An O atom (of a hydroxyl; neighbours Ga at 1.89 Å (which has 4 O), Ga at 2.15 Å (5 O); H at 0.999 Å; 1.0 Å from the defect) at interstitial H (charge +1; as a hydroxyl; nearest metals Ga at 2.4 Å, Zn at 2.6 Å, Zn at 2.6 Å, Ga at 2.6 Å and Zn at 2.7 Å) in amorphous Ga-Zn oxide (Ga:Zn = 1:1) was studied in LAK ΔSCF on r²SCAN geometries (remark: a learned potential made the glass; without the cell's charged background, about 0.2 eV higher per unit of positive charge), where its core-level O 1s binding-energy shift (relative to its element's mean in the defect-free film) equals 1.41 eV.
Within PBEsol ΔSCF on HSE06 geometries, an O atom (bonded to 1 H at 1.00 Å, 2 Hf at 2.12 to 2.56 Å and 1 Zn at 2.17 Å; bonded to the added H; 1.0 Å into the amorphous HfO2 from the interface) at Al on In's site with added H (charge +1; 0.6 Å into the amorphous In3GaZn2O8 from the interface) in a stack of amorphous In3GaZn2O8 capped with amorphous HfO2 (remark: atoms' shifts narrowly missed their lab check; one small model of the interface) is found to have a core-level O 1s binding-energy shift (relative to the same atom without the defect) of 1.57 eV, an initial-state part of the O 1s shift (relative to the same atom without the defect) of 1.00 eV and a final-state (screening) part of the O 1s shift (relative to the same atom without the defect) of 0.57 eV.
Within r²SCAN ΔSCF on r²SCAN+rVV10 geometries, an O atom (in a molecule with no bond to the surface; bonded to C and Hf) of intact adsorbed Hf(MeCp)2Me(OMe) on amorphous SiO2 with 4.1 Si-CH3 per nm² (coverage 0.69 per nm²) (remark: not checked against measurements; one small patch, and a learned potential made the glass) is found to have a core-level O 1s binding-energy shift (relative to O bonded to C and Hf in gaseous Hf(MeCp)2Me(OMe)) of -0.94 eV, an initial-state part of the O 1s shift (relative to O bonded to C and Hf in gaseous Hf(MeCp)2Me(OMe)) of -0.20 eV and a final-state (screening) part of the O 1s shift (relative to O bonded to C and Hf in gaseous Hf(MeCp)2Me(OMe)) of -0.74 eV.
Within LAK ΔSCF on r²SCAN geometries, the O atom (of those within 4 Å) whose 1s level changes most at an O vacancy (charge +2) in amorphous indium gallium zinc oxide with an atomic ratio of In:Ga:Zn = 3:1:1 (remark: not checked against measurements; a learned potential made the glass; without the cell's charged background, about 0.2 eV higher per unit of positive charge; some sites aren't minima in HSE06; some sites include a lasting rearrangement of the glass) is found to have a core-level O 1s binding-energy shift (relative to its element's mean in the defect-free film, mean over 34 sites) of 0.52 eV, a core-level O 1s binding-energy shift (relative to its element's mean in the defect-free film, lowest of 34 sites) of -0.34 eV, a core-level O 1s binding-energy shift (relative to its element's mean in the defect-free film, highest of 34 sites) of 1.49 eV, a core-level O 1s binding-energy shift (relative to its element's mean in the defect-free film, mean over the 5 sites where it's bonded to 2 In, 1 Ga and 1 Zn) of 0.71 eV and a core-level O 1s binding-energy shift (relative to its element's mean in the defect-free film, mean over the 4 sites where it's bonded to 3 In) of 0.20 eV.
An O atom (neighbours Ga at 1.87 Å (which has 3 O), Zn at 1.90 Å (4 O), In at 2.06 Å (6 O); 2.95 Å from the defect) at an O vacancy with one H 2.1 Å away (charge -1; as H on metal; the missing O was bonded to 1 Ga and 3 Zn; the metals nearest to the vacant site are Ga at 1.5 Å, Zn at 1.7 Å, Zn at 1.8 Å, Zn at 2.0 Å and Zn at 3.3 Å) in amorphous indium gallium zinc oxide with an atomic ratio of In:Ga:Zn = 1:1:2 was studied in LAK ΔSCF on r²SCAN geometries (remark: not checked against measurements; a learned potential made the glass; it may ionize in a larger cell; metals trap two of the electrons, and in HSE06 such forms are almost never as stable as charge +1; without the cell's charged background, about 0.2 eV higher per unit of positive charge), where its core-level O 1s binding-energy shift (relative to its element's mean in the defect-free film) equals -0.76 eV.
Within LAK ΔSCF on r²SCAN geometries, an O atom (neighbours Ga at 1.94 Å (which has 3 O), Zn at 2.01 Å (4 O), Ga at 2.03 Å (4 O), Ga at 2.05 Å (5 O); 2.3 Å from the defect) at an O vacancy (charge 0; the missing O was bonded to 3 Ga; nearest metals Ga at 1.5 Å, Ga at 1.6 Å, Ga at 2.1 Å, Ga at 3.6 Å and Ga at 3.7 Å) in non-crystalline Ga-Zn oxide of metal composition Ga:Zn = 5:1 (remark: not checked against measurements; a learned potential made the glass) is found to have a core-level O 1s binding-energy shift (relative to its element's mean in the defect-free film) of -0.11 eV.
Within PBEsol ΔSCF on HSE06 geometries, an O atom (bonded to 1 H at 1.00 Å, 1 Ga at 1.88 Å and 1 In at 2.12 Å; bonded to the added H; 2.5 Å into the amorphous InGa3Zn2O8 from the interface) at a Ga vacancy with added 2 H (charge -1; 2.9 Å into the amorphous InGa3Zn2O8 from the interface) in a stack of amorphous InGa3Zn2O8 capped with amorphous HfO2 (remark: atoms' shifts narrowly missed their lab check; one small model of the interface; includes a wider rearrangement of the stack) is found to have a core-level O 1s binding-energy shift (relative to the same atom without the defect) of 1.18 eV, an initial-state part of the O 1s shift (relative to the same atom without the defect) of 0.68 eV and a final-state (screening) part of the O 1s shift (relative to the same atom without the defect) of 0.50 eV.
Within r²SCAN ΔSCF on HSE06 geometries, an O atom (bonded to 1 Al at 1.86 Å and 2 Zr at 2.09 to 2.14 Å; 2.3 Å from the defect's centre; 0.1 Å into the amorphous ZrO2 from the interface) at an O vacancy (charge +2; 1.8 Å into the amorphous ZrO2 from the interface) in a stack of amorphous ZrO2 on amorphous Al2O3 (remark: atoms' shifts narrowly missed their lab check; one small model of the interface; includes a wider rearrangement of the stack) is found to have a core-level O 1s binding-energy shift (relative to the mean line inside the amorphous ZrO2 without the defect) of 0.98 eV.
An O atom (neighbours Ga at 1.86 Å (which has 4 O), Zn at 2.01 Å (3 O), Zn at 2.05 Å (4 O), Zn at 2.15 Å (4 O); 2.57 Å from the defect) at an O vacancy with one H 3.9 Å away (charge -1; as H on metal; the missing O was bonded to 1 Ga and 3 Zn; the metals nearest to the vacant site are Zn at 1.5 Å, Zn at 1.6 Å, Zn at 1.8 Å, Zn at 2.0 Å and Zn at 3.3 Å) in non-crystalline Ga-Zn oxide of metal composition Ga:Zn = 1:2 was studied in r²SCAN ΔSCF (remark: not checked against measurements; a learned potential made the glass; metals trap two of the electrons, and in HSE06 such forms are almost never as stable as charge +1; without the cell's charged background, about 0.2 eV higher per unit of positive charge), where its core-level O 1s binding-energy shift (relative to its element's mean in the defect-free film) equals 0.15 eV.
Within r²SCAN ΔSCF on r²SCAN+rVV10 geometries, an O atom (in Br2HOTi; bonded to H and Ti, and to Ti of the surface) of the adsorbed product of the step O-TiBr3* + H2O → O-TiBr2(OH)* + HBr (earlier: TiBr4 binds at O-H and loses Br as HBr) on OH-terminated anatase TiO2(001) (4.7 terminal OH nm⁻²) (coverage 0.78 per nm²) (remark: not checked against measurements; the real surface's full reconstruction is left out; the product may have lower forms) is found to have a core-level O 1s binding-energy shift (relative to O bonded to 2 H in gaseous H2O) of -2.61 eV, an initial-state part of the O 1s shift (relative to O bonded to 2 H in gaseous H2O) of 1.04 eV and a final-state (screening) part of the O 1s shift (relative to O bonded to 2 H in gaseous H2O) of -3.65 eV.
Within LAK ΔSCF on r²SCAN geometries, an O atom (neighbours Ga at 1.86 Å (which has 5 O), Zn at 2.05 Å (4 O), In at 2.14 Å (5 O), In at 2.30 Å (6 O); 2.92 Å from the defect) at an O vacancy holding two H (charge 0; as two H on metals; the missing O was bonded to 2 In and 2 Ga; nearest metals Ga at 1.6 Å, Ga at 1.9 Å, In at 2.9 Å, In at 3.4 Å and In at 3.5 Å) in amorphous indium gallium zinc oxide with an atomic ratio of In:Ga:Zn = 3:2:1 (remark: not checked against measurements; a learned potential made the glass; includes a lasting rearrangement of the glass) is found to have a core-level O 1s binding-energy shift (relative to its element's mean in the defect-free film) of 1.03 eV.
An O atom (neighbours Zn at 1.99 Å (which has 4 O), Zn at 2.02 Å (5 O), In at 2.09 Å (5 O), In at 2.11 Å (6 O); 2.61 Å from the defect) at an O vacancy holding one H (charge +1; as H on metal; the missing O was bonded to 1 In and 2 Ga; nearest metals Ga at 1.6 Å, Ga at 2.8 Å, In at 2.8 Å, In at 2.9 Å and Zn at 3.2 Å) in amorphous indium gallium zinc oxide with an atomic ratio of In:Ga:Zn = 1:2:1 was studied in r²SCAN ΔSCF (remark: not checked against measurements; a learned potential made the glass; without the cell's charged background, about 0.2 eV higher per unit of positive charge), where its core-level O 1s binding-energy shift (relative to its element's mean in the defect-free film) equals -0.39 eV.
Within PBEsol ΔSCF on r²SCAN+rVV10 geometries, an O atom (in C4H10AlO4; bonded to C and Al; accepting 2 H bonds from O) of the adsorbed product of the step O-AlMe(OiPr)* + O3 → O-AlMe(OCMe2-OOOH)* (earlier: AlMe2(OiPr) monomer binds at O-H and loses Me as CH4) on (0001)-oriented α-Al2O3 with its surface hydroxylated to 15.3 bridging OH per nm² (coverage 0.73 per nm²) (remark: not checked against measurements; the product may have lower forms) is found to have a core-level O 1s binding-energy shift (relative to O bonded to C and Al in gaseous AlMe2(OiPr)) of -1.49 eV.
An O atom (neighbours In at 2.02 Å (which has 5 O), In at 2.13 Å (5 O), In at 2.15 Å (5 O); 3.08 Å from the defect) at interstitial H (charge -1; as H on metal; nearest metals Zn at 1.8 Å, In at 1.8 Å, Zn at 3.2 Å, Ga at 3.4 Å and Ga at 3.7 Å) in amorphous indium gallium zinc oxide with an atomic ratio of In:Ga:Zn = 4:1:1 was studied in r²SCAN ΔSCF (remark: not checked against measurements; a learned potential made the glass; usually not the lowest form at this charge; includes a lasting rearrangement of the glass; without the cell's charged background, about 0.2 eV higher per unit of positive charge), where its core-level O 1s binding-energy shift (relative to its element's mean in the defect-free film) equals -0.58 eV.
Within PBEsol ΔSCF on r²SCAN geometries, Al on Y's site next to interstitial O in cubic Y2O3 (space group Ia-3) (charge -2, on the Y site with 6 O at 2.25 to 2.33 Å, atom: O with 1 Al at 1.75 Å and 3 Y at 2.21 to 2.22 Å, part of the defect) (remark: such values missed their lab check) is found to have a core-level O 1s binding-energy shift (relative to the perfect crystal) of -0.63 eV.
Within PBEsol ΔSCF on HSE06 geometries, an O atom (bonded to 2 Hf at 1.92 to 1.93 Å with an angle of 135°; 1.2 Å from the defect's centre; 2.5 Å into the amorphous HfSiO4 from the interface) at an O vacancy (charge 0; 2.8 Å into the amorphous HfSiO4 from the interface) in a stack of HfSiO4/Si(001) (remark: atoms' shifts narrowly missed their lab check; one small model of the interface; includes a wider rearrangement of the stack; atoms move off their sites) is found to have a core-level O 1s binding-energy shift (relative to the mean line inside the amorphous HfSiO4 without the defect) of -1.13 eV, an initial-state part of the O 1s shift (relative to the mean line inside the amorphous HfSiO4 without the defect) of -0.33 eV and a final-state (screening) part of the O 1s shift (relative to the mean line inside the amorphous HfSiO4 without the defect) of -0.80 eV.
Within r²SCAN ΔSCF on HSE06 geometries, an O atom (bonded to 1 H at 0.99 Å and 2 Si at 1.75 to 1.86 Å; bonded to the added H; 0.9 Å into the amorphous SiO2 from the interface) at interstitial H (charge +1; 1.4 Å into the amorphous SiO2 from the interface) in a stack of SiO2/Si(111) (remark: atoms' shifts narrowly missed their lab check; one small model of the interface) is found to have a core-level O 1s binding-energy shift (relative to the same atom without the defect) of 3.22 eV.
Within HSE06 ΔSCF on r²SCAN geometries, an O atom (of a hydroxyl; neighbours Zn at 1.98 Å (which has 3 O), Zn at 2.02 Å (4 O), Zn at 2.34 Å (6 O); H at 1.002 Å; 1.0 Å from the defect) at interstitial H (charge -1; as a hydroxyl; nearest metals Zn at 2.4 Å, Zn at 2.5 Å, Zn at 2.7 Å, Zn at 2.8 Å and Zn at 2.8 Å) in amorphous In-Zn oxide (In:Zn = 1:5) (remark: a learned potential made the glass; it may ionize in a larger cell; metals trap two of the electrons, and in HSE06 such forms are almost never as stable as charge +1; without the cell's charged background, about 0.2 eV higher per unit of positive charge) is found to have a core-level O 1s binding-energy shift (relative to its element's mean in the defect-free film) of 0.36 eV.
An O atom (neighbours Ga at 1.90 Å (which has 5 O), In at 2.12 Å (5 O), In at 2.18 Å (6 O)) in non-crystalline In-Ga oxide of metal composition In:Ga = 3:1 (defect-free, quenched sample 8) was studied in HSE06 ΔSCF on r²SCAN geometries (remark: not checked against measurements; a learned potential made the glass), where its core-level O 1s binding-energy shift (relative to its element's mean in the defect-free film) equals -0.15 eV.
Within r²SCAN ΔSCF on r²SCAN+rVV10 geometries, an O atom (bonded to 2 Si of the surface) of reacted H2O2 (split into H2O (with no bond to the surface) and O (on Si)) on Si(111), with one Cl on each top Si atom (coverage 0.87 per nm²) (remark: not checked against measurements; other products may be lower) is found to have a core-level O 1s binding-energy shift (relative to O bonded to H and O in gaseous H2O2) of -4.11 eV, an initial-state part of the O 1s shift (relative to O bonded to H and O in gaseous H2O2) of -0.58 eV and a final-state (screening) part of the O 1s shift (relative to O bonded to H and O in gaseous H2O2) of -3.53 eV.
Within LAK ΔSCF on r²SCAN geometries, an O atom (neighbours Zn at 1.78 Å (which has 3 O), Zn at 1.91 Å (4 O), Zn at 1.91 Å (4 O); 3.05 Å from the defect) at an O vacancy holding one H (charge +1; as H on metal; the missing O was bonded to 1 Ga and 2 Zn; nearest metals Ga at 1.8 Å, Zn at 1.9 Å, Zn at 2.4 Å, Zn at 3.3 Å and Zn at 3.6 Å) in non-crystalline Ga-Zn oxide of metal composition Ga:Zn = 1:5 (remark: not checked against measurements; a learned potential made the glass; without the cell's charged background, about 0.2 eV higher per unit of positive charge) is found to have a core-level O 1s binding-energy shift (relative to its element's mean in the defect-free film) of -0.22 eV.
Within LAK ΔSCF on r²SCAN geometries, an O atom (neighbours Ga at 1.83 Å (which has 4 O), Ga at 1.96 Å (4 O), In at 2.16 Å (4 O); 2.37 Å from the defect) at interstitial H (charge -1; as H on metal; nearest metals Ga at 1.7 Å, In at 1.9 Å, In at 2.3 Å, Zn at 3.2 Å and Ga at 3.5 Å) in amorphous indium gallium zinc oxide with an atomic ratio of In:Ga:Zn = 3:1:2 (remark: not checked against measurements; a learned potential made the glass; usually not the lowest form at this charge; without the cell's charged background, about 0.2 eV higher per unit of positive charge) is found to have a core-level O 1s binding-energy shift (relative to its element's mean in the defect-free film) of 0.33 eV.
An O atom (neighbours Ga at 1.81 Å (which has 4 O), Ga at 1.83 Å (4 O), Zn at 1.93 Å (4 O); 2.66 Å from the defect) at interstitial H (charge -1; as H on metal; nearest metals In at 1.8 Å, In at 2.2 Å, Ga at 2.7 Å, Zn at 2.8 Å and Ga at 2.9 Å) in amorphous In-Ga-Zn oxide (In:Ga:Zn = 2:1:2) was studied in HSE06 ΔSCF on r²SCAN geometries (remark: not checked against measurements; a learned potential made the glass; usually not the lowest form at this charge; without the cell's charged background, about 0.2 eV higher per unit of positive charge), where its core-level O 1s binding-energy shift (relative to its element's mean in the defect-free film) equals 0.28 eV.
Within r²SCAN ΔSCF, an O atom (of a hydroxyl; neighbours In at 2.21 Å (which has 5 O), In at 2.25 Å (6 O), In at 2.45 Å (6 O); H at 0.975 Å; 0.98 Å from the defect) at interstitial H (charge +1; as a hydroxyl; nearest metals In at 2.6 Å, In at 2.6 Å, In at 2.6 Å, In at 2.7 Å and Zn at 2.8 Å) in non-crystalline In-Zn oxide of metal composition In:Zn = 2:1 (remark: a learned potential made the glass; includes a lasting rearrangement of the glass; without the cell's charged background, about 0.2 eV higher per unit of positive charge) is found to have a core-level O 1s binding-energy shift (relative to its element's mean in the defect-free film) of 1.89 eV.
An O atom (of a hydroxyl; neighbours Ga at 1.92 Å (which has 4 O), In at 2.17 Å (5 O); H at 0.974 Å; 0.97 Å from the defect) at interstitial H (charge -1; as a hydroxyl; nearest metals Ga at 2.4 Å, In at 2.7 Å, In at 2.8 Å, Ga at 3.0 Å and Ga at 3.1 Å) in non-crystalline In-Ga oxide of metal composition In:Ga = 1:1 was studied in r²SCAN ΔSCF (remark: a learned potential made the glass; it may ionize in a larger cell; metals trap two of the electrons, and in HSE06 such forms are almost never as stable as charge +1; without the cell's charged background, about 0.2 eV higher per unit of positive charge), where its core-level O 1s binding-energy shift (relative to its element's mean in the defect-free film) equals 1.68 eV.
An O atom (bonded to 3 Hf at 2.06 to 2.56 Å and 1 Zn at 2.13 Å; 2.2 Å from the defect's centre; 1.6 Å into the amorphous HfO2 from the interface) at an O vacancy (charge +2; 3.3 Å into the amorphous HfO2 from the interface) in a stack of amorphous InGaZnO4 capped with amorphous HfO2 was studied in HSE06 ΔSCF (remark: atoms' shifts narrowly missed their lab check; one small model of the interface), where its core-level O 1s binding-energy shift (relative to the mean line inside the amorphous HfO2 without the defect) equals 0.56 eV.
Within HSE06 ΔSCF on r²SCAN geometries, an O atom (neighbours Ga at 1.81 Å (which has 4 O), Ga at 1.82 Å (4 O), Ga at 1.92 Å (3 O); 3.01 Å from the defect) at an O vacancy (charge 0; the missing O was bonded to 3 Ga; nearest metals Ga at 1.6 Å, Ga at 1.6 Å, Ga at 2.7 Å, Ga at 3.1 Å and Ga at 3.6 Å) in amorphous form of Ga2O3 (remark: not checked against measurements; a learned potential made the glass) is found to have a core-level O 1s binding-energy shift (relative to its element's mean in the defect-free film) of 0.00 eV.
Within LAK ΔSCF on r²SCAN geometries, an O atom (neighbours Ga at 1.83 Å (which has 4 O), Ga at 1.85 Å (4 O), In at 2.53 Å (6 O); 2.79 Å from the defect) at an O vacancy (charge +2; the missing O was bonded to 1 In and 3 Ga; nearest metals Ga at 1.8 Å, Ga at 2.3 Å, In at 2.8 Å, Ga at 3.2 Å and Ga at 3.5 Å) in amorphous In-Ga oxide (In:Ga = 1:2) (remark: not checked against measurements; a learned potential made the glass; without the cell's charged background, about 0.2 eV higher per unit of positive charge) is found to have a core-level O 1s binding-energy shift (relative to its element's mean in the defect-free film) of -0.19 eV.
An O atom (in C12H10Co2O6; bonded to C, and to Zr of the surface) of reacted dicobalt hexacarbonyl tert-butylacetylene (rearranged) on hydroxylated monoclinic ZrO2(-111) surface (4.5 bridging OH/nm²) (coverage 0.75 per nm²) was studied in HSE06 ΔSCF on r²SCAN+rVV10 geometries (remark: not checked against measurements; other products may be lower), where its core-level O 1s binding-energy shift (relative to O bonded to C in gaseous CCTBA) equals -3.38 eV.
Within HSE06 ΔSCF, an O atom (bonded to 2 Si at 1.64 to 1.65 Å with an angle of 133°; 1.5 Å from the defect's centre; 0.9 Å into the amorphous SiO2 from the interface at the Si face (0001) of 4H-SiC) at an O vacancy with added H (charge -1; 1.6 Å into the amorphous SiO2 from the interface at the Si face (0001) of 4H-SiC) in a stack of nitrided SiO2/4H-SiC (polar faces) (remark: atoms' shifts narrowly missed their lab check; one small model of the interface; a lower structure may be missing) is found to have a core-level O 1s binding-energy shift (relative to the same atom without the defect) of -0.67 eV.
The O atom (of those within 4 Å) whose 1s level changes most at an O vacancy holding one H (charge +1) in amorphous indium gallium zinc oxide with an atomic ratio of In:Ga:Zn = 5:1:6 was studied in HSE06 ΔSCF on r²SCAN geometries (remark: not checked against measurements; a learned potential made the glass; without the cell's charged background, about 0.2 eV higher per unit of positive charge; some sites include a lasting rearrangement of the glass), where its core-level O 1s binding-energy shift (relative to its element's mean in the defect-free film, mean over 21 sites) equals 0.16 eV, its core-level O 1s binding-energy shift (relative to its element's mean in the defect-free film, lowest of 21 sites) equals -0.68 eV, its core-level O 1s binding-energy shift (relative to its element's mean in the defect-free film, highest of 21 sites) equals 0.85 eV, its core-level O 1s binding-energy shift (relative to its element's mean in the defect-free film, mean over the 3 sites where it's bonded to 2 In and 1 Ga) equals 0.28 eV, its core-level O 1s binding-energy shift (relative to its element's mean in the defect-free film, mean over the 3 sites where it's bonded to 2 In and 1 Zn) equals 0.09 eV and its core-level O 1s binding-energy shift (relative to its element's mean in the defect-free film, mean over the 7 sites where it's bonded to 1 In and 3 Zn) equals 0.11 eV.
Within LAK ΔSCF on r²SCAN geometries, an O atom (neighbours Zn at 1.97 Å (which has 4 O), Zn at 2.04 Å (4 O), In at 2.09 Å (5 O), In at 2.33 Å (6 O); 2.45 Å from the defect) at an O vacancy (charge 0; the missing O was bonded to 1 Ga and 3 Zn; nearest metals Ga at 1.4 Å, Zn at 1.7 Å, Zn at 1.8 Å, Zn at 2.5 Å and Zn at 3.5 Å) in amorphous indium gallium zinc oxide with an atomic ratio of In:Ga:Zn = 1:3:6 (remark: not checked against measurements; a learned potential made the glass) is found to have a core-level O 1s binding-energy shift (relative to its element's mean in the defect-free film) of -0.04 eV.